Calculated properties

clean monoclinic ZrO2(-111) surface, F atom (in C5HF6O2; bonded to C; one of 6 alike) of reacted hexafluoroacetylacetone (enol) (split into C5HF6O2 (on Zr) and H (on O)), coverage 0.75 per nm² by PBEsol ΔSCF on r2SCAN+rVV10 geometries (remark: its lab check passed, but had no case like this; other products may be lower) → core-level F 1s binding energy (from the vacuum level of the adsorbate-free surface, calibrated to one measured line) 693.17 eV
α-cristobalite SiO2(101) with 4.9 Si-CH3 per nm², F atom (in F2N; bonded to N; one of 2 alike) of reacted NF3 (split into CH3F2N (with CH3 from the slab, with no bond to the surface) and F (on Si)), coverage 0.61 per nm² by PBEsol ΔSCF on r2SCAN+rVV10 geometries (remark: its lab check passed, but had no case like this; other products may be lower) → core-level F 1s binding energy (from the vacuum level of the adsorbate-free surface, calibrated to one measured line) 691.97 eV
Ir(111), with a quarter layer of O in fcc hollows (2×2), F atom (bonded to C) of intact adsorbed CF, coverage 0.98 per nm² by r2SCAN ΔSCF on r2SCAN+rVV10 geometries (remark: its lab check passed, but had no case like this; at best metastable, as a reacted form is lower; a bond of the surface opens) → core-level F 1s binding energy (from the Fermi level, calibrated to one measured line) 686.01 eV
pristine RuAl(110), F atom (bonded to Al and Ru of the surface) of reacted SiF4 (split into F3Si (on Ru) and F (on Al and Ru)), coverage 1.00 per nm² by r2SCAN ΔSCF on r2SCAN+rVV10 geometries (remark: its lab check passed, but had no case like this; other products may be lower) → core-level F 1s binding energy (from the Fermi level, calibrated to one measured line) 684.25 eV